DFT results

When a two-dimensional structure of Sn3ZnO4 (Pmm2) (1 layer) is calculated with HSE06@PBE (remark: doubtful), the electron affinity χ is 2.14 eV. We ran PBEsol on the (001) surface of MgO (Fm-3m) (12.6 Å film) and found that its electron affinity χ is 1.56 eV. Measurements on MgO (Fm-3m) find an electron affinity of 0.85 eV. We ran PBEsol on the Cu2GeTe3 (100) surface (Imm2) (4.3 Å film) and found that its electron affinity χ is 4.13 eV. When the bct C (101) surface (I4/mmm) (10.8 Å film, hydrogen-capped) is calculated with r2SCAN+D4, the electron affinity χ is 0.54 eV. When the (010) surface of HfTiO4 (Pc) (10.5 Å film) is calculated with PBEsol, the electron affinity χ is 4.77 eV. When the ordered Ga1.5Al0.5S3 (010) surface (Cm) (7.3 Å film) is calculated with PBE+D3 (remark: doubtful: the cells may differ in a second way, such as a distortion that only some of them made, so their differences needn't come from the stated change), the electron affinity χ is 3.90 eV. When the ordered Hg0.5Zn0.5Te (11-20) surface (R3m) (4.5 Å film) is calculated with revPBE, the electron affinity χ is 3.30 eV. We ran r²SCAN on a sheet of Janus PtSSe (P3m1) (1 layer) (remark: doubtful) and found that its electron affinity χ is 4.90 eV. When a two-dimensional structure of SnZrS4 is calculated with PBE, the electron affinity χ is 6.21 eV. We ran HSE06@PBE on a two-dimensional structure of Pb2SnO3 (P2_1/m) (2 layers) and found that its electron affinity χ is 2.51 eV. We ran PBE on a two-dimensional structure of ordered InBr0.5Cl0.5 (remark: doubtful) and found that its electron affinity χ is 2.50 eV. We ran PBE+D2 on a two-dimensional structure of SnGePCl (Pmn2_1) (2 layers) and found that its electron affinity χ is 4.57 eV. We ran PBEsol on the (11-20) surface of NaLaO2 (R-3m) (5.5 Å film) and found that its electron affinity χ is 1.53 eV. When the rhombohedral BiAlO3 (11-20) surface (R3c) (5.4 Å film) is calculated with PBEsol, the electron affinity χ is 2.62 eV. When the α-LiSiNO (100) surface (7.9 Å film) is calculated with HSE06@PBE, the electron affinity χ is 2.04 eV. When the ordered Mg0.5Zn0.5O (11-20) surface (P3m1) (9.9 Å film) is calculated with PBE, the electron affinity χ is 3.67 eV. We ran LDA on a two-dimensional structure of CdCl2 (R-3m) (1 layer) and found that its electron affinity χ is 4.47 eV. We ran PBE on the (010) surface of Bi3SbSeTe5 (Cm) (8.6 Å film) and found that its electron affinity χ is 4.10 eV. When the (100) surface of InGa2As3 (Imm2) (8.1 Å film) is calculated with LDA, the electron affinity χ is 4.19 eV. When the orthorhombic MgSiN2 (100) surface (Pna2_1) (8.0 Å film) is calculated with HSE06@PBE, the electron affinity χ is 2.31 eV. When the ordered ZnS0.5Se0.5 (010) surface (Cm) (9.7 Å film) is calculated with HSE06@PBE, the electron affinity χ is 3.37 eV. When a two-dimensional structure of ZrNCl (R-3m) (2 layers) is calculated with r2SCAN+rVV10, the electron affinity χ is 4.74 eV. When the 2H-GeC (10-10) surface (16.9 Å film, hydrogen-capped) is calculated with revPBE+D3(BJ), the electron affinity χ is 1.55 eV. When the (010) surface of AlTaO4 (Pbcn) (5.6 Å film) is calculated with PBE, the electron affinity χ is 3.01 eV.